Calculations on Mo(CH2CHCH2)Cp(CO)2 adsorbed on Mo(110) precovered with 4.6 H per nm² (supercell area of 1.75 nm²) with r²SCAN+rVV10//rev-vdW-DF2 (remark: the same calculation in rev-vdW-DF2 missed its lab check on clean surfaces; a bond is so stretched that an adsorbate may be little more than its pieces; an adsorbed state may be short-lived; it may split as it lands) yield a weakening of adsorption relative to the clean surface (positive if weaker) of 0.00 eV.
With r²SCAN+rVV10//rev-vdW-DF2, we obtain for HCl on Cl/Ru(0001) at an Cl precoverage of 7.9 atoms/nm² (supercell area of 1.02 nm²) (remark: the same calculation in rev-vdW-DF2 missed its lab check on clean surfaces; an adsorbed state may be short-lived; it binds differently on the clean surface) a weakening of adsorption relative to the clean surface (positive if weaker) of 0.30 eV.